First-principles data

## nonpolar o-phase (Pbcn) Hf0.5Zr0.5O2 (011) film with 7 layers of metal ions and vacuum on both sides, Miller indices referred to a 4.9 × 5.7 × 5.2 Å cell, alternating Hf and Zr planes, clean surface
r2SCAN+rVV10 results
remark: not checked against measurements
average bond length of 2-fold coordinated O at the surface with the lower vacuum level: 1.98 Å
avg. O Bader charge (bound to 2 cations, lower-E_vac face): -1.25 e
average bond length of 3-fold coordinated O at the surface with the lower vacuum level: 2.07 Å
avg. O Bader charge (bound to 3 cations, lower-E_vac face): -1.32 e